[Cu(C$_{5}$H$_{7}$O$_{2}$)(H$_{2}$O)] in aqueous solution, T-shaped, singlet, ligand bound by 2 carbonyl O; ligand, in any protonation state: acetylacetonate | B3LYP-D4/C-PCM with 12 explicit outer waters | mean bond length from Cu to the ligand's carbonyl O 2.033 Å | ⟨r(Cu–OH2)⟩ 1.954 Å | number of H-bonds donated by the solute to the outer waters 2 | number of HOH···solute hydrogen bonds from the outer waters 5